Na2FeAlF7 (Imma): calculated and measured properties

### Net moment
| source | value | notes |
|---|---|---|
| PBE+U | 0 μB/atom | calculated |
| r²SCAN | 0 μB/atom | calculated |
| lab | 0.0291 μB | saturation moment per atom, spontaneous moment, extrapolated to 0 K, magnetisation |